When Ca2ReO4 (space group I4/mmm, tetragonal) is calculated with WC, the electronic density of states near the Fermi level (within about 0.2 eV) is 0.270 states/eV per atom. When Sr4Cd5La (space group P4/mmm, tetragonal) is calculated with r2SCAN+rVV10, the electronic density of states near the Fermi level (within about 0.2 eV) is 0.755 states/eV per atom.